Calculated properties

| compound | symmetry | case | method | work function [eV] |
|---|---|---|---|---|
| YPd2O4 (211) | I41/a, No. 88 | - | r2SCAN | 5.01 |
| Sr2Au3Bi | Fmmm | (113) surface | r2SCAN | 3.59 |
| Th2Mo2C3 (31-1) | C2/m, No. 12 | - | r2SCAN | 3.11 |
| O-phase Ti2NbAl (010) | - | - | r2SCAN | 4.53 |
| Ru2O5 (11-1) | C2/c, No. 15 | - | r2SCAN | 6.64 |
| Hf2Zr3N4 (10-14) | P-3m1, No. 164 | - | r2SCAN | 2.55 |
| tetragonal tungsten bronze Ba3Nb5O15 (101) | - | - | r2SCAN | 2.88 |
| Sc4CO (101) | Imma, No. 74 | - | r2SCAN | 4.04 |
| Au4Se5S | Pmmn | (001) surface | r2SCAN | 5.38 |
| Sc2O | Fd-3m | (100) surface | r2SCAN | 2.90 |
| Ti3ZnO (011) | Cmcm, No. 63 | - | r2SCAN | 3.76 |
| Sc4GaTe (001) | Pnma, No. 62 | - | r2SCAN | 3.31 |
| B20 PtAl (100) | P213, No. 198 | - | r2SCAN | 4.48 |
| Fe8Co2Ga (11-1) | C2/m, No. 12 | - | r2SCAN | 3.86 |
| Mg2MnGa3 (110) | Cmcm, No. 63 | - | r2SCAN | 3.92 |
| MgPt7Ge2 (114) | I4/mmm, No. 139 | - | r2SCAN | 5.00 |